GaHf₂C (R-3m), uniaxially strained by -1.5% along [11-20]
functional: DFT (PBEsol)
lowest zone-center optical phonon frequency (negative if imaginary): 116.5 1/cm

PH4Br (P4/nmm), +1.5% shear strain between [100] and [001]
functional: r2SCAN+D3(BJ)
lowest zone-center optical phonon frequency (negative if imaginary): 62.46 1/cm

Ga₄SrBaO₈ (P-31m)
functional: DFT (PBEsol)
elastic stiffness coefficient c33: 145.4 GPa
elastic stiffness coefficient c44: 41.76 GPa
ν_H: 0.330
polycrystalline longitudinal sound velocity: 5.363 km s⁻¹
shear sound speed (polycrystalline): 2.700 km s⁻¹
θ_D^el: 370.0 K

Ag₂MgSrSi₂ (P-3m1)
functional: DFT (PBEsol)
bulk modulus B_0: 69 GPa

LaSeAt (R-3m)
functional: HSE06+D3(BJ)
calculated energy gap: 2.9 eV

SnAuNi (I4/mmm)
functional: DFT (PBEsol)
remark: without LO-TO splitting
highest-frequency Γ mode without LO–TO splitting: 205 1/cm

GeSi₄C₅ (I-4m2)
functional: DFT (PBEsol)
E_f: -0.1 eV/atom

Hf2PtSi2 (Immm)
functional: DFT (r2SCAN)
remark: without LO-TO splitting
highest-frequency Γ mode without LO–TO splitting: 479 1/cm